First-principles data

r²SCAN+U gives K2BaMnV2O8 in P-3m1, trigonal a hole effective mass mh* in the (001) plane of 18 m₀.
r2SCAN gives SrGa3Al in I4mm, tetragonal a gallium 4s occupation number per atom of 1.1, an occupied Ga 4s band centre relative to EF of -6.52 eV, a gallium 4p occupation number per atom of 2.3, an occupied Ga 4p band centre relative to EF of -3.30 eV, an aluminum 3p occupation number per atom of 2.3 and an occupied Al 3p band centre relative to EF of -3.34 eV.
r2SCAN predicts that Y6P3SeS2 in C2/m, monoclinic has a volume-normalized absorption cross section of a small nanosphere in water (400–700 nm) of 8.6 μm²/μm³ and a volume-normalized absorption cross section of a small nanosphere in water (700–1350 nm) of 31 μm²/μm³.
r2SCAN predicts that La3AuGe2 in Pnma, orthorhombic has a germanium 4s occupation number per atom of 1.4, an occupied Ge 4s band centre relative to EF of -8.21 eV, a germanium 4p occupation number per atom of 3.0 and an occupied Ge 4p band centre relative to EF of -1.84 eV.
r2SCAN predicts that MgTi2Ir2CuAl2 in P-4m2 has a bare intraband plasma frequency ħω_p of 2.60 eV, a smallest principal value of unscreened ħω_p of 2.42 eV, a position of the lowest plasmon resonance of 17.77 eV, a solar-weighted absorptance of an optically thick sample of 52 %, a light transmittance τv of a 10 nm layer of 16 % and a hyperbolic bandwidth of 0.00 eV.
r2SCAN gives Li2BaCd2Ge2 in R-3m, rhombohedral a Vzz(Li) of -0.05 ×10²¹ V/m², an EFG asymmetry parameter η at the Li site of 0.00, an abs(CQ) for Li of 0.048 MHz, a highest NQR transition frequency for Li of 0.024 MHz, a Vzz(Ba) of -0.97 ×10²¹ V/m² and an EFG asymmetry parameter η at the Ba site of 0.00.
r2SCAN gives Ni9Ge2S2 in I-4m2, tetragonal a DOS at the Fermi level of 0.55 per eV per atom.
r²SCAN+rVV10 gives Cm4BCl5 in C2/m, monoclinic a ΔEf of -1.8 eV per atom.